First-principles data

(110) ZnF2, reaction Zn(acnac)2* → Zn vacancy + Zn(acnac)2(g) (acnac = 4-iminopent-2-en-2-olate) at a top Zn atom (originally bonded to 5 F), A = 1.65 nm² per surface cell by HSE06-D3(BJ)//r2SCAN+rVV10 (remark: not checked against measurements; a state may be metastable) → energy required for desorption of the etch product 2.56 eV
O vacancy near the amorphous SiO2/amorphous InGaZnO4 interface, 0.1 Å from interface 2 on the amorphous SiO2 side by HISS (remark: one site in one model; a metastable level in HSE06; the same calculation in HSE06 missed its lab check) → +1/0 trap level above the valence band edge of amorphous InGaZnO4 2.04 eV
the aqueous reaction HF + Si(NH2)3(NHSi(OH)3) → Si(NH2)4 + SiF(OH)3, undissociated molecules at 1 mol/L in pure water, no explicit solvent by ωB97M-V/C-PCM//B3LYP-D4 (remark: checked against only a few measurements) → Gibbs free energy of reaction at 25 °C -70.7 kJ/mol
monoclinic HfO2 (P21/c), Si on Hf's site next to a vacancy of O, on the O site with 3 Hf neighbours at a mean 2.08 Å, net spin 0 μB at charge 0 and 1 μB at charge -1 by HISS (remark: one vibration describes it poorly; the carrier changes its orbital on the way; the host also self-traps holes; such barriers missed their lab check, and real ones can be far lower) → hole capture barrier from Marcus theory (initial charge state -1) 2.36 eV
gaseous TiHF, name: fluorohydridotitanium by G0W0@ωB97X-D3(BJ)//ωB97X-D3(BJ) (remark: not checked against measurements) → E_B of occupied level 7 (numbered from the HOMO, degenerate levels grouped) 34.8 eV
amorphous Ga-Zn-O with Ga:Zn = 2:1, O atom (bonded to 3 Ga; 2.92 Å from the defect) at interstitial H (charge -1; as a hydroxyl; nearest metals Ga at 2.5 Å, Ga at 2.7 Å, Ga at 3.1 Å, Ga at 3.3 Å and Ga at 3.3 Å) by HSE06 on r2SCAN geometries (remark: such values missed their lab check; a learned potential made the glass; metals trap two of the electrons; includes a lasting rearrangement of the glass) → oxygen-17 quadrupolar coupling C_Q 5.79 MHz
the reaction SiH2Cl2* → SiHCl2* + H* on Si-terminated PtSi(011) (axes b < a < c) precovered with 4.4 PF3 per nm², 1.58 nm² cell by harmonic transition-state theory on rev-vdW-DF2 (remark: this method missed its lab check on clean surfaces' barriers; the layer has a lower arrangement that the search missed; the barrier may be too high, as the path starts above the reactants' lowest state; the layer rearranges into a higher form than its reference, and a lower one may exist; the search may have missed a lower arrangement of the layer) → lg(k_fwd/s⁻¹) at 200 °C 2.6, lg(k_fwd/s⁻¹) at 300 °C 4.1, lg(k_fwd/s⁻¹) at 400 °C 5.2, base-10 logarithm of the reaction probability per incident gas molecule at 300 °C, if not blocked by the layer -9.8
Mo3Al (Pm-3n), Si on Mo's site by optB86b-vdW on r2SCAN geometries (remark: not checked against measurements) → defect formation energy of dissolved Si, chemical potentials fixed by bulk Si and bulk Mo 1.05 eV